Si vacancy close to the SiO2/strained Si0.75Ge0.25(110) interface (in-plane lattice constant of Si), in the Si0.75Ge0.25, 6.7 Å away from interface 1, site bonded to 2 germanium and 2 silicon atoms
functional: DFT-HSE06
remark: one site in one model; one charge is only metastable; this method missed its lab check
transition level above valence band of Si0.75Ge0.25 (+1/0): -0.30 eV
transition level below conduction band of Si0.75Ge0.25 (+1/0): 1.19 eV
transition level above valence band of amorphous SiO2 (+1/0): 3.53 eV
transition level below conduction band of amorphous SiO2 (+1/0): 3.94 eV
transition level above valence band of Si0.75Ge0.25 (-2/-3): 1.28 eV
transition level below conduction band of Si0.75Ge0.25 (-2/-3): -0.39 eV